Computed values

Ca3LaPd4 [P4/mmm], Sr substituting for La, 1 in 4 by r2SCAN+SOC (remark: doubtful: it includes the strain energy of another functional's geometry) => energy of substitution 0.53 eV
AlAgMgBa [R3m] by GGA-PBEsol => density of electronic states g(E) within roughly 0.4 eV on either side of the Fermi level 0.666 states/eV per atom
Sb₃O₄Cl [P2/c], Va_O⁰ (2-fold site), 32-atom supercell, referenced to the pure elements by DFT-LDA (remark: doubtful: it includes the strain energy of another functional's geometry) => ΔEf 3.26 eV
TaTiB₃ [Cmcm], (001) face, 7.7 Å thick layer by optB88-vdW => workfunction 4.24 eV